Computed values

PBE predicts that a neutral Si vacancy (site 1 of 7) in SnSi7Ge8 [P1] (32-atom cell) has a mean outward NN displacement Δr around the defect of -0.283 Å and a maximum host-atom displacement of 0.485 Å.
PBEsol gives a neutral missing palladium atom in Ni₃PdGe₂Si₂ [Pm] (simulation box of 32 atoms) a mean outward NN displacement Δr around the defect of -0.089 Å and a maximum host-atom displacement of 0.300 Å.
r2SCAN gives a neutral missing silicon atom (site 2 of 2) in Ti₇HfSi₈ [Fmmm] (simulation box of 32 atoms) a mean outward NN displacement Δr around the defect of -0.017 Å and a maximum host-atom displacement of 0.093 Å.
rev-vdW-DF2 gives a neutral Sb-on-Bi antisite in GeBiSbTe4 [R3m] (28-atom cell) a mean outward NN displacement Δr around the defect of -0.043 Å and a maximum host-atom displacement of 0.100 Å.
PBE gives a neutral Pb vacancy in BaCa2PbO [P4/mmm] (30-atom cell) a mean outward NN displacement Δr around the defect of 0.007 Å and a maximum host-atom displacement of 0.414 Å.
PBEsol gives a neutral missing arsenic atom in proustite (Ag₃AsS₃) (simulation box of 28 atoms) a mean outward NN displacement Δr around the defect of -0.330 Å and a maximum host-atom displacement of 1.293 Å.
r2SCAN predicts that a neutral missing tellurium atom in HgZnSTe [P3m1] (simulation box of 36 atoms) has a mean outward NN displacement Δr around the defect of -0.415 Å and a maximum host-atom displacement of 2.747 Å.
r2SCAN gives a neutral Te vacancy (next to 2 Al and 2 Cd) in AgCd2AlTe4 [Pmm2] (32-atom cell) a mean outward NN displacement Δr around the defect of -0.134 Å and a maximum host-atom displacement of 0.967 Å.
PBEsol gives a neutral missing gallium atom in GaSb [I4̄m2] ((001)-oriented, in-plane biaxial strain of +3%, supercell size 32 atoms) a mean outward NN displacement Δr around the defect of -0.314 Å and a maximum host-atom displacement of 0.332 Å.
PBE predicts that a neutral indium-on-phosphorus antisite defect (site 3 of 3) in In₆NP₅ [P2] (simulation box of 24 atoms) has a mean outward NN displacement Δr around the defect of 0.132 Å and a maximum host-atom displacement of 0.184 Å.
PBE gives a neutral missing nitrogen atom (site 5 of 8) in GeSi₅N₈ [Pm] (simulation box of 28 atoms) a mean outward NN displacement Δr around the defect of -0.033 Å and a maximum host-atom displacement of 0.041 Å.
PBEsol predicts that a neutral missing zinc atom (site 3 of 3) in 6H-ZnS (simulation box of 36 atoms) has a mean outward NN displacement Δr around the defect of -0.085 Å and a maximum host-atom displacement of 0.103 Å.